Calculated properties

When thermal ALD of CoSi2 on Si-terminated CoSi2(111) from Co(iPr-dad)2, then SiH2I2 (doses: 10 Pa for 2 s then 100 Pa for 10 s, with 5 s purges, iPr-dad: 1,4-diisopropyl-1,4-diazabutadiene) is calculated with a mean-field microkinetic model on optB88-vdW//rev-vdW-DF2 (worse than guessing on published processes) (remark: this model missed its lab check; growth from the precursor alone may be false; the model has no sink for the precursor's carbon, so any that stays limits growth; no growth of CoSi2, with solid Si3N4 favoured; that may be false, as this functional puts deposition too far uphill), the net Co growth per cycle (400 °C) is 0.0079 atoms/nm² and the net Si growth per cycle (400 °C) is 0.016 atoms/nm².
We ran a mean-field microkinetic model on rev-vdW-DF2 (worse than guessing on published processes) on thermal ALD of Co on Co(0001) from Co(Me-amd)2, then chd (doses: 10 Pa for 2 s then 100 Pa for 10 s, with 5 s purges, Me-amd: N,N'-dimethylacetamidinate, chd: 1,3-cyclohexadiene) (remark: this model missed its lab check; the model has no sink for the precursor's carbon, so any that stays limits growth; saturation is unsure, as dense layers rebuild the surface; no growth of Co, with solid C favoured; that may be false, as this functional puts deposition too far uphill) and found that its net Co growth per cycle (100 °C) is 0.00 atoms/nm², its net Co growth per cycle (200 °C) is 0.00 atoms/nm², its net Co growth per cycle (300 °C) is 0.00 atoms/nm² and its net Co growth per cycle (400 °C) is 0.00 atoms/nm².